amorphous mixed oxide of indium, gallium and zinc in the atomic proportions 4:1:1, O atom (bonded to 2 In, 1 Ga and 1 Zn; 3.74 Å from the defect) at interstitial H (charge +1; as a hydroxyl; nearest metals In at 2.4 Å, In at 2.6 Å, In at 2.7 Å, Ga at 2.8 Å and Ga at 2.8 Å) | LAK on r²SCAN geometries (remark: such values missed their lab check; a learned potential made the glass; includes a lasting rearrangement of the glass) | C_Q (e²qQ/h) of ¹⁷O: 3.46 MHz
amorphous Ga-Zn oxide (Ga:Zn = 1:1), O atom (bonded to 2 Ga and 1 Zn at 1.81 to 1.95 Å), defect-free, quenched sample 8 | r2SCAN (remark: such values missed their lab check; a learned potential made the glass) | C_Q (e²qQ/h) of ¹⁷O: 5.75 MHz | EFG tensor asymmetry: 0.06
amorphous mixed oxide of indium, gallium and zinc in the atomic proportions 10:1:1, O atom (bonded to 4 In; 3.09 Å from the defect) (the lower in coupling of 2 such) at an O vacancy holding two H (charge +2; as one H on metal and a hydroxyl; the missing O was bonded to 2 In and 1 Ga; nearest metals Ga at 1.8 Å, In at 2.0 Å, In at 2.3 Å, In at 3.2 Å and In at 3.5 Å) | HSE06 on r²SCAN geometries (remark: such values missed their lab check; a learned potential made the glass) | C_Q (e²qQ/h) of ¹⁷O: -1.84 MHz
amorphous mixed oxide of indium, gallium and zinc in the atomic proportions 1:3:6, O atom (bonded to 4 Zn; 2.88 Å from the defect) at an O vacancy (charge +2; the missing O was bonded to 1 Ga and 3 Zn; nearest metals Zn at 2.0 Å, Zn at 2.5 Å, Zn at 2.8 Å, Zn at 2.8 Å and Ga at 3.0 Å) | r2SCAN (remark: such values missed their lab check; a learned potential made the glass; includes a lasting rearrangement of the glass) | C_Q (e²qQ/h) of ¹⁷O: -3.26 MHz | EFG tensor asymmetry: 0.38
amorphous In-Ga-Zn oxide (In:Ga:Zn = 5:1:6), O atom (bonded to 1 In and 3 Zn; 3.60 Å from the defect) at interstitial H (charge -1; as a hydroxyl; nearest metals Zn at 2.3 Å, Zn at 2.4 Å, Zn at 2.5 Å, In at 2.5 Å and Zn at 2.8 Å) | LAK on r²SCAN geometries (remark: such values missed their lab check; a learned potential made the glass; it may ionize in a larger cell; metals trap two of the electrons, and in HSE06 such forms are almost never as stable as charge +1) | C_Q (e²qQ/h) of ¹⁷O: 1.82 MHz
amorphous mixed oxide of indium, gallium and zinc in the atomic proportions 1:1:2, O atom (bonded to 4 Zn; 2.94 Å from the defect) at an O vacancy (charge +2; the missing O was bonded to 1 Ga and 3 Zn; nearest metals Zn at 2.1 Å, Zn at 2.3 Å, Ga at 2.9 Å, Zn at 2.9 Å and Zn at 3.4 Å) | LAK on r²SCAN geometries (remark: such values missed their lab check; a learned potential made the glass) | C_Q (e²qQ/h) of ¹⁷O: -1.26 MHz
amorphous In-Ga-Zn oxide (In:Ga:Zn = 2:3:1), O atom (bonded to 1 In and 2 Ga at 1.88 to 2.13 Å), defect-free, quenched sample 5 | HSE06 on r²SCAN geometries (remark: such values missed their lab check; a learned potential made the glass) | C_Q (e²qQ/h) of ¹⁷O: 6.18 MHz
amorphous In-Ga oxide (In:Ga = 3:1), O atom (bonded to 2 In and 1 Ga; to 3 In and 1 Ga without the defect; 3.71 Å from the defect) at an O vacancy with one H 3.2 Å away (charge -1; as H on metal; the missing O was bonded to 4 In; the metals nearest to the vacant site are In at 1.8 Å, In at 1.8 Å, In at 2.4 Å, In at 3.8 Å and In at 3.8 Å) | LAK on r²SCAN geometries (remark: such values missed their lab check; a learned potential made the glass; metals trap two of the electrons, and in HSE06 such forms are almost never as stable as charge +1) | C_Q (e²qQ/h) of ¹⁷O: -4.12 MHz
amorphous Ga-Zn-O with Ga:Zn = 2:1, O atom (bonded to 1 Ga and 2 Zn; 2.74 Å from the defect) at an O vacancy with one H 4.1 Å away (charge -1; as H on metal; the missing O was bonded to 2 Ga and 1 Zn; the metals nearest to the vacant site are Zn at 1.3 Å, Ga at 1.4 Å, Ga at 2.5 Å, Ga at 3.3 Å and Ga at 3.7 Å) | HSE06 on r²SCAN geometries (remark: such values missed their lab check; a learned potential made the glass; metals trap two of the electrons; includes a lasting rearrangement of the glass) | C_Q (e²qQ/h) of ¹⁷O: 5.18 MHz
amorphous mixed oxide of indium, gallium and zinc in the atomic proportions 1:1:4, O atom (bonded to 1 In, 1 Ga and 2 Zn; 2.73 Å from the defect) at an O vacancy holding two H (charge +2; as one H on metal and a hydroxyl; the missing O was bonded to 1 In, 1 Ga and 2 Zn; nearest metals Ga at 1.9 Å, Zn at 2.0 Å, In at 2.6 Å, Ga at 3.3 Å and Zn at 3.5 Å) | HSE06 on r²SCAN geometries (remark: such values missed their lab check; a learned potential made the glass; the structure isn't a minimum in HSE06) | C_Q (e²qQ/h) of ¹⁷O: 2.15 MHz
amorphous In-Zn-O with In:Zn = 1:5, O atom (bonded to 4 Zn; 3.01 Å from the defect) at interstitial H (charge -1; as H on metal; nearest metals Zn at 1.6 Å, Zn at 1.6 Å, Zn at 2.6 Å, Zn at 2.7 Å and Zn at 2.9 Å) | HSE06 on r²SCAN geometries (remark: such values missed their lab check; a learned potential made the glass; the structure isn't a minimum in HSE06; usually not the lowest form at this charge; includes a lasting rearrangement of the glass) | C_Q (e²qQ/h) of ¹⁷O: 3.41 MHz
amorphous In-Ga oxide (In:Ga = 1:2), O atom (bonded to 3 In and 1 Ga; 2.67 Å from the defect) at interstitial H (charge -1; as H on metal; nearest metals Ga at 1.7 Å, In at 1.9 Å, Ga at 3.1 Å, Ga at 3.2 Å and In at 3.2 Å) | HSE06 on r²SCAN geometries (remark: such values missed their lab check; a learned potential made the glass; usually not the lowest form at this charge; includes a lasting rearrangement of the glass) | C_Q (e²qQ/h) of ¹⁷O: -1.60 MHz